Task: estimate the HSE06 on r²SCAN geometries result for the O primary knock-on atom (PKA) in IGZO (InGaZnO4) (layered, Ga/Zn-ordered structure, axes b < a < c, bonded to 3 In and 1 Zn, 182-atom cell at 0 K, kicked about 3° off [010], 43° from pointing at a bonded neighbour, on a line that passes 0.2 Å from the O atom 3.3 Å ahead, one trajectory after a recoil of 14.3 eV) (remark: not checked against measurements; may be off, as a trajectory didn't conserve energy well; may depend on the k-points and the cell's size).
Answer: maximum potential energy along the trajectory relative to the perfect crystal 11.71 eV

Q: What does r²SCAN give for a recoiling Sb atom in GaSb (F-43m) (bonded to 4 Ga, 144-atom cell at 0 K, kicked about 3° off [111], 68° from pointing at a bonded neighbour, on a line that passes 2.3 Å from the Ga atom 4.5 Å ahead, one trajectory after a recoil of 11.9 eV) (remark: not checked against measurements)?
A: The maximum potential energy along the trajectory relative to the perfect crystal is 10.31 eV.

Task: estimate the PBEsol on r²SCAN geometries result for a recoiling W atom in WS2 (2H polytype, bonded to 6 S, 150-atom cell at 0 K, at r2SCAN+rVV10's lattice, kicked along [1 -0.71 -0.29 -0.73], 24° from pointing at a bonded neighbour, on a line that passes 1.0 Å from the S atom 2.2 Å ahead, one trajectory after a recoil of 18.8 eV) (remark: not checked against measurements).
Answer: maximum potential energy along the trajectory relative to the perfect crystal 14.99 eV